First-principles data

Task: estimate the HSEsol result for InCuRb2Br6 (space group P21).
Answer: calculated E_gap 2.82 eV

Q: What does DFT-HSE06 give for CuAgRbCl3 (space group P21)?
A: The calculated E_gap is 2.66 eV.

Q: What does DD-RSH-CAM with spin-orbit coupling give for Na3AlAs2 (space group Ibam)?
A: The calculated E_gap is 2.07 eV.

Task: estimate the DFT-r2SCAN result for PdNiGe2 (space group Pmc21).
Answer: calculated E_gap 0.00 eV

Task: estimate the r2SCAN+D4 result for Au3ScCl6 (space group C2/m).
Answer: calculated E_gap 2.09 eV

Task: estimate the r2SCAN+rVV10 result for Na2CuPS4 (space group I-42m).
Answer: calculated E_gap 1.24 eV

Q: What does HSEsol give for Sn2InCsTe6 (space group P-31m)?
A: The calculated E_gap is 0.41 eV.

Task: estimate the r2SCAN+U result for Li3Co2SbO6 (space group Fddd).
Answer: calculated E_gap 2.86 eV

Task: estimate the DFT-r2SCAN result for Fe2LaCaO6 (space group Pmn21).
Answer: calculated E_gap 0.00 eV

Task: estimate the DFT-r2SCAN result for InGdO3 (space group P63/mmc).
Answer: calculated E_gap 2.43 eV

Q: What does HSEsol give for Al2HgTe4 (space group I-42m)?
A: The calculated E_gap is 1.86 eV.

Q: What does DFT-HSE06 give for Mg3La2Sb4 (space group P-3m1)?
A: The calculated E_gap is 0.65 eV.

Q: What does DD-RSH-CAM with spin-orbit coupling give for Rb2Be3C4N8 (space group C2)?
A: The calculated E_gap is 6.76 eV.

Task: estimate the r2SCAN+U+rVV10 result for FeBr3 (space group R-3c).
Answer: calculated E_gap 1.21 eV

Q: What does DFT-HSE06 give for Cs2LiAuS2 (space group Cccm)?
A: The calculated E_gap is 2.85 eV.

Task: estimate the DFT-r2SCAN result for CrW3B2 (space group Fmm2) (ISPIN = 1).
Answer: calculated E_gap 0.00 eV